Simulation summary

compound	space group	method	result
AlScYZn	F-43m	DFT-HSE06	elastic constant C44 76.40 GPa; Poisson's ratio (Hill average) 0.224; longitudinal speed of sound in a polycrystal 5.529 km/s; transverse speed of sound in a polycrystal 3.297 km/s; elastic Debye temperature 392.9 K
Bi2Ba5OSe	P4/mmm	MACE-MPA-0 (machine-learned potential)	elastic constant C44 14.31 GPa; Poisson's ratio (Hill average) 0.256; longitudinal speed of sound in a polycrystal 3.055 km/s; transverse speed of sound in a polycrystal 1.749 km/s; elastic Debye temperature 170.4 K
Ag2InScO4	P-3m1	MACE-MPA-0+D3(BJ) (machine-learned potential)	elastic constant C44 8.25 GPa; Poisson's ratio (Hill average) 0.378
InNiRuSc	F-43m	optPBE-vdW	elastic constant C44 70.53 GPa; Poisson's ratio (Hill average) 0.323; longitudinal speed of sound in a polycrystal 5.057 km/s; transverse speed of sound in a polycrystal 2.585 km/s; elastic Debye temperature 340.4 K
Al2ZnNiSr	I4mm	PET-OMat-S (machine-learned potential)	elastic constant C44 40.28 GPa; Poisson's ratio (Hill average) 0.293; longitudinal speed of sound in a polycrystal 4.731 km/s; transverse speed of sound in a polycrystal 2.559 km/s; elastic Debye temperature 316.1 K
Sc3Ni2Zn	P4/mmm	DFT-HSE06	elastic constant C44 52.83 GPa; Poisson's ratio (Hill average) 0.280; longitudinal speed of sound in a polycrystal 5.589 km/s; transverse speed of sound in a polycrystal 3.088 km/s; elastic Debye temperature 400.5 K
Ge2SnS2Se4	P3m1	rVV10	elastic constant C44 7.44 GPa; Poisson's ratio (Hill average) 0.322
NiPt2Nb	I-4m2	PET-OMat-S (machine-learned potential)	elastic constant C44 117.7 GPa; Poisson's ratio (Hill average) 0.331; longitudinal speed of sound in a polycrystal 4.807 km/s; transverse speed of sound in a polycrystal 2.414 km/s; elastic Debye temperature 327.6 K
Ga2ZnZr	P4/mmm	SevenNet-l3i5 (machine-learned potential)	elastic constant C44 22.88 GPa; Poisson's ratio (Hill average) 0.388; longitudinal speed of sound in a polycrystal 4.280 km/s; transverse speed of sound in a polycrystal 1.834 km/s; elastic Debye temperature 240.0 K
L12 PtCu3	-	DFT-r2SCAN	elastic constant C44 84.27 GPa; Poisson's ratio (Hill average) 0.357; longitudinal speed of sound in a polycrystal 4.591 km/s; transverse speed of sound in a polycrystal 2.166 km/s; elastic Debye temperature 312.3 K
CoRhTa	P6_3/mmc	MACE-MPA-0 (machine-learned potential)	elastic constant C44 89.66 GPa; Poisson's ratio (Hill average) 0.325; longitudinal speed of sound in a polycrystal 5.613 km/s; transverse speed of sound in a polycrystal 2.860 km/s; elastic Debye temperature 396.3 K
Ni2IrRuSi8	P4/mmm	PET-OMat-S (machine-learned potential)	elastic constant C44 53.27 GPa; Poisson's ratio (Hill average) 0.368; longitudinal speed of sound in a polycrystal 5.891 km/s; transverse speed of sound in a polycrystal 2.693 km/s; elastic Debye temperature 371.8 K